Simulation summary

Task: estimate the HSE06 (relaxed in HSE06) result for F on O's site in amorphous In-Ga oxide (In:Ga = 1:2) (at an O site originally bonded to Ga at 1.78 Å, In at 2.05 Å, In at 2.12 Å) (remark: a learned potential made the glass; not checked against measurements; one site in one model; includes a lasting rearrangement of the glass).
Answer: (-1/+1) charge transition level below the CBM -0.25 eV

Task: estimate the r2SCAN+rVV10 result for a Cl atom (in Cl2Hf; bonded to Hf; one of 2 alike) of the adsorbed product of the step O-H* + O-HfCl3* → (O)2HfCl2* + HCl (earlier: HfCl4 binds at O-H and loses Cl as HCl) on a-SiO$_2$ (4.1 OH/nm²) (0.69 nm⁻² coverage) (remark: one small patch, and a learned potential made the glass; the surface is metastable, as it has a lower form; the product may have lower forms).
Answer: internuclear distance of the chlorine-hafnium bond 2.32 Å and Δz above the uppermost heavy atom of the adsorbate-free surface 2.6 Å